First-principles data

Compound; Space group; System; Method; Remark; Result
gaseous HfCp2Me; -; name: bis(cyclopentadienyl)(methyl)hafnium; binary-encounter-Bethe (BEB) theory on G0W0 levels//ωB97X-D3(BJ); not checked against measurements; "total electron impact ionisation cross-section at 8 eV 0.745 Å²; total electron impact ionisation cross-section at 10 eV 2.12 Å²; total electron impact ionisation cross-section at 12 eV 4.26 Å²; total electron impact ionisation cross-section at 15 eV 8.29 Å²; total electron impact ionisation cross-section at 20 eV 15.4 Å²; total electron impact ionisation cross-section at 30 eV 25.3 Å²"
reaction Ni(tmeda)Cl2* → NiCl2* + tmeda* on Al/Ni-terminated NiAl(110) precovered with 11.0 H per nm²; -; 1.64 nm² cell, tmeda: tetramethylethylenediamine; rev-vdW-DF2; "this method missed its lab check on clean surfaces' barriers; only an estimate, as no saddle converged"; E_a from the adsorbed reactant 0.65 eV
α-quartz SiO₂(101̄0) with 7.6 vicinal silanols per 100 Å²; -; "etch step (*O)2SiF2 + HCl(g) → (*O)SiClF2 + *OH (HCl breaking the Si-O back bond; once the site has reacted with 1 HF), 1.31 nm² cell"; r2SCAN+rVV10; -; "highest occupied level of the slab relative to the vacuum level before reaction -8.29 eV; vacuum-aligned LUMO level of the starting slab -2.08 eV; outward dipole moment of the cell at the TS relative to the unreacted surface -0.35 e Å"
monoclinic HfO2; P21/c; In on Hf's site next to Ta on Hf's site, charge -1, spin 1/2, about C1 symmetry, nucleus: O with 3 Hf at 2.12 to 2.27 Å and 1 Ta at 2.18 Å, 2.18 Å from the atom with the most spin; r2SCAN on HSE06 geometries; -; "¹⁷O nuclear quadrupole coupling e²Qq/h 1.14 MHz; N↑ − N↓ in the atom's Voronoi cell 0.035 electrons"
non-crystalline In-Ga oxide of metal composition In:Ga = 2:1; -; "Ga atom (bonded to 4 O; 3.78 Å from the defect) at an O vacancy with one H 2.6 Å away (charge -1; as H on metal; the missing O was bonded to 3 In and 1 Ga; the metals nearest to the vacant site are In at 1.7 Å, Ga at 2.2 Å, In at 2.2 Å, Ga at 2.5 Å and Ga at 3.5 Å)"; r2SCAN; "not checked against measurements; a learned potential made the glass; metals trap two of the electrons, and in HSE06 such forms are almost never as stable as charge +1; without the cell's charged background, about 0.2 eV higher per unit of positive charge; with the core hole its sign may differ"; "initial-state Ga 1s core-level binding energy shift relative to the Ga average in the defect-free film 0.00 eV; initial-state chemical shift of the Ga 1s XPS binding energy from the same atom's defect-free value -0.31 eV"
non-crystalline Ga-Zn oxide of metal composition Ga:Zn = 1:1; -; "O atom (bonded to 3 Zn; 3.15 Å from the defect) at an O vacancy (charge 0; the missing O was bonded to 1 Ga and 2 Zn; nearest metals Ga at 1.5 Å, Zn at 1.6 Å, Zn at 1.8 Å, Zn at 2.9 Å and Zn at 3.8 Å)"; r2SCAN; "such values missed their lab check; a learned potential made the glass"; "¹⁷O QCC (C_Q) 5.43 MHz; quadrupolar asymmetry 0.33"
aqueous cleavage of the Si-H bond of SiH(NH2)2-H (a cluster model of hydrogen-rich nitride or polysilazane) by F⁻; -; 3 further explicit waters, etchant at 1 mol/L, associative path; PBE0-D3(BJ)/SMD//B3LYP-D4; this method missed its lab check; "Δ‡G at 25 °C (greatest increase from the reactants or any preceding local minimum) 79.6 kJ mol⁻¹; log10 of the Eyring rate constant per bond (s⁻¹) at 25 °C and 1 M etchant -1.2"
Re interface diffusion at the Ru(0001) ∥ TiN(111) CSL interface (Ti termination); -; matched at 16:13 surface cells, rotated by 13.9°, TiN strained by 0.3% and 0.3%; r2SCAN; "this method missed its lab check; an idealized interface"; "activation energy for diffusion along [21̄1̄0] (including any defect formation energy) 4.52 eV; activation energy for diffusion along [011̄0] (including any defect formation energy) 4.52 eV; activation energy difference relative to bulk diffusion, along the easiest direction -0.77 eV; Q_gb,min − Q_bulk + E_seg -0.83 eV"